First-principles data

| Crystal | Space group | Theory | Remark | Compression modulus [GPa] |
|---|---|---|---|---|
| Pt₄Cu₃AgBi₈ | P3̄m1, trigonal | PET-MAD-S 1.6 (machine-learned potential) | - | 80 |
| TiRu₄Si₃ | Pmmm, orthorhombic | PBEsol | - | 267 |
| IrCo2NiGa4 | R-3m | PET-OMat-S (machine-learned potential) | - | 162 |
| Cs₂IrCl₄IBr | I4mm, tetragonal | MACE-MPA-0 (machine-learned potential) | - | 9 |
| Sc₂VAlO₆ | R3, rhombohedral | SevenNet-0 (machine-learned potential) | - | 171 |
| SrSiVBiO8 | P3 | PET-OMAD-S (machine-learned potential) | doubtful: the cell is unstable against strain in DFT | 47 |
| ordered Cd₀.₂Hg₀.₈S | Cm, monoclinic | PET-MAD-S 1.6 (machine-learned potential) | - | 55 |
| InGa₅As₃Sb₃ | Cm, monoclinic | PBEsol | - | 57 |
| CsAsS3 | Immm | HSE06 | - | 7 |
| BaSrIn | F4̄3m, cubic | MACE-MPA-0 (machine-learned potential) | - | 12 |
| Hf₂Au₃ | P4/nmm, tetragonal | PBEsol | - | 169 |
| Y₅MoWS₁₂ | C2, monoclinic | PET-OMat-S (machine-learned potential) | - | 75 |
| Ca₃Cd₄ | Immm, orthorhombic | HSE06 | - | 31 |
| WRuCu₂Al₆ | Amm2, orthorhombic | PBEsol | - | 146 |
| Nb₄W₃C₃N₄ | P3m1, trigonal | PET-OMat-S (machine-learned potential) | - | 330 |
| Pd3Zn2O8 | C2/m | MACE-MPA-0 (machine-learned potential) | - | 123 |
| Ti₈Ta₆Al | R3̄, rhombohedral | PBEsol | - | 146 |
| Zn₅S₂SeTe₂ | I4̄m2, tetragonal | MACE-MPA-0 (machine-learned potential) | - | 51 |
| Pd₇Sn₈ | P2/m, monoclinic | PET-MAD-S 1.6 (machine-learned potential) | - | 85 |
| CaPt₃Al₂ | P6/mmm, hexagonal | vdW-DF2 | - | 109 |
| Ti₄TaFe₅ | P4/mmm, tetragonal | PBEsol | - | 213 |
| Sn₅GeSe₁₂ | C2, monoclinic | PET-OMat-S+D3(BJ) (machine-learned potential) | - | 15 |
| In₄AlP₂Sb₃ | Cm, monoclinic | PBEsol | - | 52 |
| Cd₂Si₂AsP₃ | C2, monoclinic | PBEsol | - | 79 |
| Ru₅Ni₅IrCo | Imm2, orthorhombic | PET-OMat-S (machine-learned potential) | - | 242 |
| ordered In₀.₅Ga₀.₅Se | P4/mmm, tetragonal | MACE-MPA-0 (machine-learned potential) | - | 49 |
| Mg3HfTi2Pd6 | Cmmm | r2SCAN | - | 104 |
| FrCsH₂O₂ | Cm, monoclinic | PET-MAD-S 1.6 (machine-learned potential) | - | 22 |
| Mg₆TiO₈ | Fm3̄m, cubic | PBEsol | - | 140 |
| MgCuAgTiS₄ | I4̄, tetragonal | r2SCAN | - | 69 |
| Rh₃Cu | I4/mmm, tetragonal | PET-OMat-S (machine-learned potential) | - | 218 |
| BaSr₃TiCoO₈ | Amm2, orthorhombic | PET-OMat-S (machine-learned potential) | - | 109 |